First-principles data

1. Pd₂Nb₄Ca (P4/mmm): DFT-r2SCAN net magnetization 0.0 μB per atom
2. Mn₂CuLiO₄ (C2/m): r2SCAN+U net magnetization 0.0 μB per atom
3. Na4Ni2O3 (Pmm2): DFT-r2SCAN (remark: the magnetic order is undecided) net magnetization 0.2 μB per atom
4. CoBi₂O₅ (Pmc2₁): r2SCAN+U+rVV10 net magnetization 0.0 μB per atom
5. GeSi₂P₄ (P3̄m1): r2SCAN+rVV10 net magnetization 0.0 μB per atom
6. RuSbTe₄ (P2/m): r2SCAN+rVV10 net magnetization 0.0 μB per atom
7. δ-VN: DFT-r2SCAN net magnetization 0.0 μB per atom
8. Ta₂ZrC₂ (Fddd): DFT-r2SCAN net magnetization 0.0 μB per atom
9. CrPtYO₅ (Pmn2₁): r2SCAN+U net magnetization 0.0 μB per atom
10. Cr₂GeO₅ (P1̄): r2SCAN+U+rVV10 net magnetization 0.0 μB per atom
11. La₂Te₃ (P4₂/nmc): r2SCAN+rVV10 net magnetization 0.0 μB per atom
12. NiSi₂Sb (R3̄m): r2SCAN+rVV10 net magnetization 0.0 μB per atom